DFT results

## initially bare TiN(100), then modified (N replaced by 2 O: 1.4 per nm²), recoil ejection of TiO from the surface, kick along the outward normal to the group TiO as a whole with ligands that it shared with its neighbours, which has 4 Ti-N and 4 O-Ti bonds to the surface and whose Ti lies 2.24 Å below the highest atom, 0.71 nm² cell at 0 K, one trajectory after a recoil of 12.45 eV
r2SCAN molecular dynamics results
backward pull on the TiO unit 8.82 fs into the trajectory: 3.72 eV/Å
backward pull on the TiO unit 18.4 fs into the trajectory: 5.45 eV/Å
backward pull on the TiO unit 29.06 fs into the trajectory: 5.71 eV/Å
backward pull on the TiO unit 42.02 fs into the trajectory: 3.02 eV/Å
backward pull on the TiO unit 60.04 fs into the trajectory: 2.17 eV/Å
backward pull on the TiO unit 82.49 fs into the trajectory: 1.46 eV/Å